Calculated properties

Task: estimate the harmonic transition-state theory on rev-vdW-DF2 result for the reaction Ru(EtCp)2* + O* → Ru(cyclo[C(CHCH3)CHCHCHCH])(EtCp)* + OH* on Ru(10-11) (remark: this method missed its lab check on barriers; a lower path, on which other bonds change too, may exist; the barrier may be too low, as DFT didn't follow the whole path).
Answer: log10 of the forward rate coefficient in s⁻¹ per surface site at 200 °C, for unit coverages of the reactants -2.5, log10 of the forward rate coefficient in s⁻¹ per surface site at 300 °C, for unit coverages of the reactants 0.3, log10 of the forward rate coefficient in s⁻¹ per surface site at 400 °C, for unit coverages of the reactants 2.2 and log10 of the site-normalized backward rate constant in s⁻¹ at unit coverages, 300 °C -20.1

Task: estimate the harmonic transition-state theory on rev-vdW-DF2 result for the reaction CH3C(O)O* + O* → CH2C(O)O* + OH* on Mo(111) (remark: this method missed its lab check on barriers).
Answer: log10 of the forward rate coefficient in s⁻¹ per surface site at 200 °C, for unit coverages of the reactants 6.1, log10 of the forward rate coefficient in s⁻¹ per surface site at 300 °C, for unit coverages of the reactants 7.0, log10 of the forward rate coefficient in s⁻¹ per surface site at 400 °C, for unit coverages of the reactants 7.7 and log10 of the site-normalized backward rate constant in s⁻¹ at unit coverages, 300 °C 9.7